Calculated properties

crystal; case; method; remark; QCC C_Q for Zn-67 [MHz]
reduced-density amorphous InGaZnO4 (ρ = 5.24 g cm⁻³); "Zn atom (bonded to 4 O; 3.07 Å from the defect) at an O vacancy (charge 0; the missing O was bonded to 2 Ga and 1 Zn; nearest metals Ga at 1.5 Å, Ga at 1.6 Å, Zn at 1.9 Å, Zn at 3.1 Å and Ga at 3.7 Å)"; HSE06 on r2SCAN geometries; "such values missed their lab check; a learned potential made the glass"; 29.6
amorphous oxide of In and Zn in the atomic ratio 1:2; "Zn atom (bonded to 4 O; to 5 O without the defect; 3.51 Å from the defect) at an O vacancy holding one H (charge +1; as H on metal; the missing O was bonded to 2 In and 2 Zn; nearest metals Zn at 1.9 Å, In at 2.1 Å, In at 2.3 Å, Zn at 2.9 Å and Zn at 3.5 Å)"; LAK on r2SCAN geometries; "such values missed their lab check; a learned potential made the glass"; -18.0